Simulation summary

Formula & Method & Remark & Result \\
\hline
breakdown of MoO(OH) already adsorbed on molybdenum (321) into MoO* and OH* & harmonic transition-state theory on optB88-vdW//rev-vdW-DF2 & the same calculation in rev-vdW-DF2 missed its lab check on barriers & log₁₀ of the forward rate constant k$_f$ (s⁻¹) at 200 °C 7.0; log₁₀ of the forward rate constant k$_f$ (s⁻¹) at 300 °C 8.0; log₁₀ of the forward rate constant k$_f$ (s⁻¹) at 400 °C 8.7; 300 °C reverse rate constant per site at unit coverages, log10(k/s⁻¹) 3.6 \\
conversion of the ring substituent C(C)(CH$_3$) to C(C)(CH$_2$) in adsorbed cyclo[C(C(C)(CH$_3$))CHCHC(CO)CHCH] by O*, with formation of OH*, on Ru(10-11) & harmonic transition-state theory on rev-vdW-DF2 & this method missed its lab check on barriers & base-10 logarithm of the per-site forward rate constant in s⁻¹ at 200 °C and unit coverages 1.1; base-10 logarithm of the per-site forward rate constant in s⁻¹ at 300 °C and unit coverages 3.2; base-10 logarithm of the per-site forward rate constant in s⁻¹ at 400 °C and unit coverages 4.6; 300 °C reverse rate constant per site at unit coverages, log10(k/s⁻¹) 5.4 \\